Simulation summary

1. isolated Fe adatom on Ir(111) at an A step (square microfacet): DFT (PBEsol) E_step − E_terrace (adatom at the lower step edge) -1.231 eV